DFT results

yttrium nickel selenide Y5NiSe4 (I4/m, #87), (100) surface, 8.9 Å thick film
functional: r2SCAN+rVV10
work function: 2.82 eV

NbCrTe5 (P21/m), (001) surface, 20.1 Å film
functional: DFT-r2SCAN
remark: doubtful: it includes the strain energy of another functional's geometry
surface energy: 0.37 J/m²